| Crystal | Symmetry | Theory | Remark | Formation enthalpy [eV atom⁻¹] |
|---|---|---|---|---|
| intermetallic Nb2CoTa5 | No. 44 | HSE06 | doubtful: it includes the strain energy of another functional's geometry | 0.08 |